- C substituting for Si near the interface of nitrided SiO₂ with 4H-SiC(112̄0), 0.9 Å into the 4H-SiC from interface 1, at a site bonded to 1 C + 2 N + 1 O: r²SCAN (remark: one site in one model; shallow levels aren't counted) charge state stable throughout the bandgap of 4H-SiC 0.00 e
- oxygen interstitial (O_i) in the vicinity of the Al₂O₃–4H-SiC(0001) interface, 5.2 Å into the amorphous Al2O3 from interface 2, the C face, (000-1), of 4H-SiC against Al2O3, bonded to 2 Al at charge 0, bonded to 3 Al at charge -2: r²SCAN (remark: one site in one model; shallow levels aren't counted; its depth differs with its charge) charge state stable throughout the bandgap of 4H-SiC -2 e